[HSE06] LiHf2O4F in Cmcm, No. 63: calculated minimum direct band gap = 6.99 eV, mass density = 6.76 g/cm³, energy above the convex hull of competing phases = 124 meV/atom
[HSE06] Pb2MgSe3 in P-3m1, No. 164: calculated minimum direct band gap = 1.04 eV, calculated Eg (with SOC) = 0.46 eV
[HSE06] loellingite FeAs2: calculated minimum direct band gap = 1.73 eV, calculated Eg (with SOC) = 1.31 eV; vs experiment: band gap 0.2 eV (marcasite/loellingite type, 300 to 550 K, thermal gap, from slope Eg/2kT, resistivity vs temperature)
[HSE06] SrBe2P2 in I4/mmm, No. 139: calculated minimum direct band gap = 1.49 eV, calculated Eg (with SOC) = 1.29 eV